DFT results

Compound, Case, Theory, Remark, Fermi contact hyperfine parameter a of ⁷⁷Se [MHz], Axial part b of the ⁷⁷Se hyperfine interaction (A∥ = a_iso + 2b) [MHz]
diamond cubic Si, "substitutional N dopant neighboring a substitutional Se dopant, charge 0, spin 1/2, about C3v symmetry, nucleus: Se with 3 Si at 2.42 to 2.43 Å, part of the defect, 2.42 Å from the atom with the most spin", DD-PBE0 on HSE06 geometries, the cell is far too small for this state; sensitive to the k-mesh; the isotropic part lacks core polarization, 657, 7.13